{"formula": "hexagonal FeGe", "case": "Rh dopant on a Ge site (site 2 of 2), 1 in 18", "xc": "DFT-PBEsol", "cell parameter a [Å]": 4.879, "lattice parameter c [Å]": 4.029, "average nearest-neighbor distance at the 6-coordinate dopant site [Å]": 2.540, "per-atom volume change ΔV/V_0 [%]": 0.571}
{"formula": "InAl4BAs6", "sg": "P3m1", "case": "Zn substituting for In, 1 in 4", "xc": "PBE0-1/3", "remark": "doubtful: the k-mesh, or the interpolation on it, may be too coarse", "total spin moment per cell [μ_B]": 0.000, "highest spin magnetic moment among all atomic sites [μ_B]": 0.000}
{"formula": "lithium vanadium fluoride (LiVF6)", "sg": "C2/m", "case": "O dopant on a F site (site 2 of 2), 4.17% O", "xc": "HISS", "remark": "doubtful", "calculated largest spacing between adjacent energy levels near the Fermi level [eV]": 4.201}
{"formula": "Fe3Co4", "case": "(001) film, about 10 Å thick ({100} on the underlying cubic axes), with Ni for the outermost Co", "xc": "DFT-PBEsol", "density of states N(E) averaged over approximately E_F ± 0.2 eV [states/eV per atom]": 1.058, "spin polarisation of the electronic states near the Fermi level [%]": -73.15, "highest spin magnetic moment among all atomic sites [μ_B]": 2.692}
{"formula": "La2AsSe", "sg": "P4/mmm", "xc": "DFT-PBEsol", "density of states N(E) averaged over approximately E_F ± 0.4 eV [states/eV per atom]": 0.387}
{"formula": "BaSO4", "sg": "Pnma", "case": "(001) surface, 3.6 Å film", "xc": "DFT-HSE06", "electron affinity χ [eV]": 1.61}
{"formula": "quadruple perovskite CaCu3Mn4O12", "xc": "DFT-r2SCAN", "cell parameter a [Å]": 7.215, "measured": "a = 7.241 Å (cubic perovskite-like, X-ray diffraction)"}
{"formula": "La3Y2Se6", "sg": "C2/m", "case": "Te substituting for Se (next to 3 Y), 1 in 18", "xc": "r2SCAN+SOC", "remark": "doubtful: it includes the strain energy of another functional's geometry", "substitution energy E_sub [eV]": 0.85}
{"formula": "Ag3AsO4", "sg": "P-43n", "case": "Ta dopant on an As site, 1 in 4", "xc": "r2SCAN+SOC", "substitution energy E_sub [eV]": -4.59}
{"formula": "cesium neodymium sulfide (CsNdS2)", "sg": "R-3m", "case": "(11-20) facet, 4.2 Å film", "xc": "DFT-PBEsol", "density of states N(E) averaged over approximately E_F ± 0.2 eV [states/eV per atom]": 1.928, "spin polarisation of the electronic states near the Fermi level [%]": 100, "highest spin magnetic moment among all atomic sites [μ_B]": 2.903}
{"formula": "Pb3SnS2Se2", "sg": "P4/mmm", "case": "(110) facet, 11.9 Å film", "xc": "DFT (LDA)", "remark": "doubtful: it includes the strain energy of another functional's geometry", "surface energy per unit area [J m-2]": 0.37}
{"formula": "Mg2Sc2Ag3Zn", "sg": "P-4m2", "case": "neutral Ag-on-Sc antisite, 32-atom cell, from the pure elements", "xc": "SG4", "remark": "doubtful: it includes the strain energy of another functional's geometry", "ΔE_f [eV]": 1.19}
{"formula": "potassium titanium tin oxide (K2TiSnO6)", "sg": "P4mm", "case": "As dopant on a Sn site, 1 in 4", "xc": "DFT-PBEsol", "remark": "doubtful", "substitution energy E_sub [eV]": -1.79}
{"formula": "hafnium silicide (Hf3Si)", "sg": "I-4", "xc": "rVV10", "density of states N(E) averaged over approximately E_F ± 0.4 eV [states/eV per atom]": 0.883}
{"formula": "beta-PdCu", "case": "Cd dopant on a Cu site, 1 in 16", "xc": "MS1", "remark": "doubtful", "density of states N(E) averaged over approximately E_F ± 0.4 eV [states/eV per atom]": 0.937}
{"formula": "indium manganese fluoride (InMnF3)", "sg": "C2/m", "case": "(100) facet, 16.2 Å film", "xc": "HISS", "remark": "not the ground state", "net spin moment [μB per atom]": 1.00}